DFT results

At the ωB97M-V/SMD//B3LYP-D4 with no outer waters level, [Ga(C3H4N2)3(H2O)3]³⁺ dissolved in water (octahedral, singlet, ligand bound by 3 ring N, protonated at ring N ×3; ligand, in any protonation state: imidazole) shows a ligand ring N–Ga Wiberg bond order of 0.49 and a Ga–O(water) Wiberg bond order of 0.35.